HISS run on InSb5Te9 (space group Cm), 2D form, 1-layer-thick film (remark: doubtful) finished: E_vac − E_CBM = 4.53 eV
r2SCAN+D3(BJ) run on Sb2SeTe2 (space group C2/m), sheet, 2 layers finished: E_vac − E_CBM = 4.40 eV
DFT (LDA) run on Hg5Se3Te2 (space group Imm2), (010) surface, 11.1 Å film finished: E_vac − E_CBM = 4.88 eV
vdW-DF2 run on TaWReS6 (space group Cm), sheet, 1 layer finished: E_vac − E_CBM = 5.07 eV